Simulation summary

With rev-vdW-DF2//r²SCAN+rVV10, we obtain for the reaction N-H* + Ru(tmm)(CO)3 → N-Ru(CO)3(tmm·H)* (Ru(tmm)(CO)3 = tricarbonyl(trimethylenemethane)ruthenium) on β-Si3N4(0001) slab with coverages of 6.0 nm⁻² for Si-H and 6.0 nm⁻² for NH (1.50 nm² supercell) (remark: r2SCAN+rVV10 missed its lab check on barriers) an activation barrier (from the adsorbed state) of 2.85 eV and a transition-state energy (relative to the separated reactants) of 2.39 eV.
With HSE06-D3(BJ)//r²SCAN+rVV10, we obtain for the reaction MoOCl3* + H2 → MoHCl3(OH)* on amorphous MoO3 with 4.1 OH per nm² (a model of molybdenum's native oxide), carrying the product of MoOCl4 → MoOCl3* + Cl* (1.46 nm² supercell) (remark: not checked against measurements; one patch of a glass that a learned potential made; the precursor's own reaction is doubtful) an activation barrier (from the adsorbed state) of 2.29 eV, a transition-state energy (relative to the separated reactants) of 2.25 eV and a reaction energy (from the separated reactants to the adsorbed products) of 0.99 eV.